SrFe2C2 [I4/mmm] by hybrid DFT (HSE06) → elastic constant C33 191.5 GPa, elastic constant C44 35.76 GPa, Poisson's ratio (Hill average) 0.233, longitudinal speed of sound in a polycrystal 6.596 km/s, transverse speed of sound in a polycrystal 3.894 km/s, elastic Debye temperature 552.1 K
RuZn₂Ge [P6₃/mmc, #194] by DFT (PBEsol) → elastic constant C33 193.8 GPa, elastic constant C44 49.68 GPa, Poisson's ratio (Hill average) 0.342, longitudinal speed of sound in a polycrystal 4.957 km/s, transverse speed of sound in a polycrystal 2.432 km/s, elastic Debye temperature 328.8 K
Sc₄Zr [I4/m, #87] by hybrid DFT (HSE06) → elastic constant C33 86.53 GPa, elastic constant C44 43.30 GPa, Poisson's ratio (Hill average) 0.292, longitudinal speed of sound in a polycrystal 5.263 km/s, transverse speed of sound in a polycrystal 2.851 km/s, elastic Debye temperature 324.9 K
CaCu₄Zn₂ [I4/mmm, #139] by DFT (PBEsol) → elastic constant C33 186.5 GPa, elastic constant C44 29.28 GPa, Poisson's ratio (Hill average) 0.336, longitudinal speed of sound in a polycrystal 4.578 km/s, transverse speed of sound in a polycrystal 2.275 km/s, elastic Debye temperature 312.9 K
Ag₂ScGe [P4/mmm, #123] by DFT-LDA → elastic constant C33 127.7 GPa, elastic constant C44 38.87 GPa, Poisson's ratio (Hill average) 0.354, longitudinal speed of sound in a polycrystal 4.397 km/s, transverse speed of sound in a polycrystal 2.090 km/s, elastic Debye temperature 271.6 K
SbB₃P₂As₂ [P3m1, #156] by GFN1-xTB (tight binding) → elastic constant C33 310.6 GPa, elastic constant C44 41.31 GPa, Poisson's ratio (Hill average) 0.275
ScHfAl [P4/nmm] by DFT (PBEsol) → elastic constant C33 163.1 GPa, elastic constant C44 10.54 GPa, Drude plasma energy (mean over directions) 2.800 eV, Drude plasma energy (in the basal plane) 2.921 eV, Drude plasma energy (along c) 2.540 eV, resistivity times mean free path, ρλ (mean over directions) 18.33 10⁻¹⁶ Ω m²
TiTaMg₂ [P4/mmm, #123] by DFT (PBEsol) → elastic constant C33 122.7 GPa, elastic constant C44 68.65 GPa, largest spin moment on one atom 0.756 μB
BaCuPF [P4/nmm, #129] by DFT (PBEsol) → elastic constant C33 97.09 GPa, elastic constant C44 44.84 GPa, Poisson's ratio (Hill average) 0.281, longitudinal speed of sound in a polycrystal 4.613 km/s, transverse speed of sound in a polycrystal 2.546 km/s, elastic Debye temperature 318.4 K
ZrPdNiSi₂ [I-4m2, #119] by HISS → elastic constant C33 306.6 GPa, elastic constant C44 93.03 GPa, Poisson's ratio (Hill average) 0.314, longitudinal speed of sound in a polycrystal 6.388 km/s, transverse speed of sound in a polycrystal 3.326 km/s, elastic Debye temperature 454.5 K
TiPt₂Se₃Te₃ [P3m1, #156] by rVV10 → elastic constant C33 44.89 GPa, elastic constant C44 21.73 GPa, Poisson's ratio (Hill average) 0.267
CaTiGa [P4/nmm, #129] by DFT (PBEsol) → elastic constant C33 69.85 GPa, elastic constant C44 25.22 GPa, Drude plasma energy (mean over directions) 2.654 eV, Drude plasma energy (in the basal plane) 3.054 eV, Drude plasma energy (along c) 1.578 eV, resistivity times mean free path, ρλ (mean over directions) 19.86 10⁻¹⁶ Ω m²
MgTiAu2 [P63/mmc] by DFT (PBEsol) → elastic constant C33 284.2 GPa, elastic constant C44 20.76 GPa, Poisson's ratio (Hill average) 0.343, longitudinal speed of sound in a polycrystal 4.107 km/s, transverse speed of sound in a polycrystal 2.008 km/s, elastic Debye temperature 257.6 K
Hf2Mn3Ga [R-3m] by HISS → elastic constant C33 240.6 GPa, elastic constant C44 90.84 GPa, Poisson's ratio (Hill average) 0.288, longitudinal speed of sound in a polycrystal 4.885 km/s, transverse speed of sound in a polycrystal 2.665 km/s, elastic Debye temperature 362.0 K
Li₂TiF₆ [P-31m, #162] by DFT (PBEsol) → elastic constant C33 128.7 GPa, elastic constant C44 42.75 GPa, Poisson's ratio (Hill average) 0.237, longitudinal speed of sound in a polycrystal 5.974 km/s, transverse speed of sound in a polycrystal 3.509 km/s, elastic Debye temperature 534.4 K
Ag5AuCu2 [I4/mmm] by DFT (PBEsol) → elastic constant C33 170.1 GPa, elastic constant C44 62.61 GPa, Poisson's ratio (Hill average) 0.355, longitudinal speed of sound in a polycrystal 4.074 km/s, transverse speed of sound in a polycrystal 1.930 km/s, elastic Debye temperature 259.6 K
Cd2SnGeAs4 [I-42m] by DFT (PBEsol) → elastic constant C33 82.61 GPa, elastic constant C44 32.00 GPa, Poisson's ratio (Hill average) 0.321, longitudinal speed of sound in a polycrystal 3.966 km/s, transverse speed of sound in a polycrystal 2.037 km/s, elastic Debye temperature 227.9 K
La₂IrGaSb [P4/mmm, #123] by DFT (PBEsol) → elastic constant C33 214.4 GPa, elastic constant C44 14.94 GPa, Poisson's ratio (Hill average) 0.339, longitudinal speed of sound in a polycrystal 3.746 km/s, transverse speed of sound in a polycrystal 1.849 km/s, elastic Debye temperature 202.7 K
HfMoN [P4/nmm, #129] by DFT (PBEsol) → elastic constant C33 487.9 GPa, elastic constant C44 123.1 GPa, Drude plasma energy (mean over directions) 5.099 eV, Drude plasma energy (in the basal plane) 5.230 eV, Drude plasma energy (along c) 4.826 eV, resistivity times mean free path, ρλ (mean over directions) 11.84 10⁻¹⁶ Ω m²
FrRbK₂OI₂ [I4mm, #107] by DFT (PBEsol) → elastic constant C33 20.15 GPa, elastic constant C44 1.76 GPa, Poisson's ratio (Hill average) 0.317
La₂BiSb [P4/mmm, #123] by DFT (PBEsol) → elastic constant C33 139.5 GPa, elastic constant C44 17.15 GPa, Poisson's ratio (Hill average) 0.271, longitudinal speed of sound in a polycrystal 3.591 km/s, transverse speed of sound in a polycrystal 2.013 km/s, elastic Debye temperature 205.1 K
Zr₅Ni₃ [P4/mmm, #123] by DFT (PBEsol) → elastic constant C33 170.6 GPa, elastic constant C44 48.60 GPa, Poisson's ratio (Hill average) 0.359, longitudinal speed of sound in a polycrystal 4.944 km/s, transverse speed of sound in a polycrystal 2.320 km/s, elastic Debye temperature 299.6 K
ordered Ge₀.₂₅Si₀.₇₅ [P-6m2, #187] by DFT (PBEsol) → elastic constant C33 201.2 GPa, elastic constant C44 46.07 GPa, Poisson's ratio (Hill average) 0.226, Vickers hardness (empirical estimate) 8.850 GPa, longitudinal speed of sound in a polycrystal 7.243 km/s, transverse speed of sound in a polycrystal 4.308 km/s
RhNi₂Mg₃ [P4/mmm, #123] by DFT (PBEsol) → elastic constant C33 161.1 GPa, elastic constant C44 74.54 GPa, Poisson's ratio (Hill average) 0.299
Zr5Zn [P4/mmm] by hybrid DFT (HSE06) → elastic constant C33 119.5 GPa, elastic constant C44 65.75 GPa, Poisson's ratio (Hill average) 0.306, longitudinal speed of sound in a polycrystal 4.778 km/s, transverse speed of sound in a polycrystal 2.525 km/s, elastic Debye temperature 300.2 K
In₅AlN₃P₃ [P3m1, #156] by DFT (PBEsol) → elastic constant C33 179.7 GPa, elastic constant C44 29.74 GPa, Poisson's ratio (Hill average) 0.319, Vickers hardness (empirical estimate) 5.701 GPa, longitudinal speed of sound in a polycrystal 5.179 km/s, transverse speed of sound in a polycrystal 2.669 km/s
SrIr₂As₂ [I4/mmm, #139] by DFT (r2SCAN) → elastic constant C33 110.9 GPa, elastic constant C44 4.22 GPa, Poisson's ratio (Hill average) 0.382
TaNb₃Mo₂C₃ [P3m1, #156] by DFT (PBEsol) → elastic constant C33 469.6 GPa, elastic constant C44 109.9 GPa, Poisson's ratio (Hill average) 0.276, longitudinal speed of sound in a polycrystal 6.744 km/s, transverse speed of sound in a polycrystal 3.754 km/s, elastic Debye temperature 526.1 K
Nb₂Rh [I4/mcm, #140] by DFT (PBEsol) → elastic constant C33 374.3 GPa, elastic constant C44 67.28 GPa, Drude plasma energy (mean over directions) 3.415 eV, Drude plasma energy (in the basal plane) 3.428 eV, Drude plasma energy (along c) 3.389 eV, resistivity times mean free path, ρλ (mean over directions) 14.50 10⁻¹⁶ Ω m²
Zr₃MoIn₂C₂ [P3m1, #156] by DFT (PBEsol) → elastic constant C33 247.7 GPa, elastic constant C44 92.27 GPa, Poisson's ratio (Hill average) 0.232, longitudinal speed of sound in a polycrystal 5.853 km/s, transverse speed of sound in a polycrystal 3.458 km/s, elastic Debye temperature 444.8 K
LaAu₂ZnAl₂ [P-3m1, #164] by DFT (PBEsol) → elastic constant C33 123.8 GPa, elastic constant C44 24.01 GPa, Drude plasma energy (mean over directions) 4.921 eV, Drude plasma energy (in the basal plane) 5.441 eV, Drude plasma energy (along c) 3.663 eV, resistivity times mean free path, ρλ (mean over directions) 12.52 10⁻¹⁶ Ω m²
Na2Mg2Si2O7 [P-31m] by DFT (PBEsol) → elastic constant C33 288.0 GPa, elastic constant C44 42.95 GPa, Poisson's ratio (Hill average) 0.265, longitudinal speed of sound in a polycrystal 8.097 km/s, transverse speed of sound in a polycrystal 4.579 km/s, elastic Debye temperature 687.0 K